{"formula": "Na₃HgF₆(011̄2) surface", "sg": "No. 146", "xc": "r²SCAN+rVV10", "surface energy γ [J/m^2]": 0.42}
{"formula": "Cs4HfO4", "sg": "P21/c", "case": "(100) surface", "xc": "r²SCAN", "surface energy γ [J/m^2]": 0.17}
{"formula": "Sr₄Bi₂O(103) surface", "sg": "No. 107", "xc": "r²SCAN+rVV10", "remark": "may be polar", "surface energy γ [J/m^2]": 0.82}
{"formula": "Pd3S", "sg": "Cmcm", "case": "(001) surface", "xc": "r²SCAN+rVV10", "surface energy γ [J/m^2]": 1.34}